Calculated properties

crystal; case; theory; remark; result
gaseous Ru(CO)2⁻; doublet, anion of: dicarbonylruthenium; ωB97X-D3(BJ); -; "vibrational zero-point energy 0.405 eV; smallest harmonic wavenumber 68 cm-1; maximum harmonic wavenumber ν̃_max 1929 cm-1"
gaseous MoO2Me⁻; triplet, anion of: methyldioxomolybdenum; ωB97X-D3(BJ); a ground state's spin is unsure; "vibrational zero-point energy 1.077 eV; smallest harmonic wavenumber 61 cm-1; maximum harmonic wavenumber ν̃_max 3083 cm-1"
gaseous SnCl⁺; singlet, cation of: tin monochloride; ωB97X-D3(BJ); -; "vibrational zero-point energy 0.028 eV; ω_e 445 cm-1"
gaseous Hf(MeCp)⁺; singlet, cation of: (methylcyclopentadienyl)hafnium; ωB97X-D3(BJ); a ground state's spin is unsure; vibrational zero-point energy 3.062 eV
gaseous WCl4; name: tungsten tetrachloride; ωB97X-D3(BJ); -; "vibrational zero-point energy 0.131 eV; smallest harmonic wavenumber 82 cm-1; maximum harmonic wavenumber ν̃_max 423 cm-1"
gaseous Ti(iPr)Cl3⁻; doublet, anion of: trichloro(isopropyl)titanium; ωB97X-D3(BJ); -; vibrational zero-point energy 2.595 eV
gaseous InOBr⁻; doublet, anion of: bromooxoindium; ωB97X-D3(BJ); -; vibrational zero-point energy 0.048 eV
gaseous SnH3(NMe2)⁺; doublet, cation of: (dimethylamido)trihydridotin; ωB97X-D3(BJ); -; vibrational zero-point energy 2.760 eV
gaseous OF2⁺; doublet, cation of: oxygen difluoride; ωB97X-D3(BJ); -; vibrational zero-point energy 0.178 eV
gaseous Mo(EtCp); name: (ethylcyclopentadienyl)molybdenum; ωB97X-D3(BJ); -; vibrational zero-point energy 3.804 eV
gaseous Ru(cod)(CO)2⁻; doublet, anion of: dicarbonyl(1,5-cyclooctadiene)ruthenium; ωB97X-D3(BJ); -; vibrational zero-point energy 5.402 eV
gaseous SiCl2(thf)⁻; doublet, in loosely held pieces, anion of: dichloro(tetrahydrofuran)silicon; ωB97X-D3(BJ); -; vibrational zero-point energy 3.296 eV
gaseous AuMe(N2)⁻; doublet, anion of: (dinitrogen)(methyl)gold; ωB97X-D3(BJ); -; "vibrational zero-point energy 1.123 eV; smallest harmonic wavenumber 51 cm-1; maximum harmonic wavenumber ν̃_max 3063 cm-1"
gaseous FeF2; name: iron difluoride; ωB97X-D3(BJ); -; vibrational zero-point energy 0.101 eV
gaseous La(iPrCp)2⁺; singlet, rearranged, cation of: bis(isopropylcyclopentadienyl)lanthanum; ωB97X-D3(BJ); -; vibrational zero-point energy 9.251 eV
gaseous RuI(CO)2⁺; singlet, cation of: dicarbonyliodoruthenium; ωB97X-D3(BJ); -; "vibrational zero-point energy 0.492 eV; smallest harmonic wavenumber 71 cm-1; maximum harmonic wavenumber ν̃_max 2263 cm-1"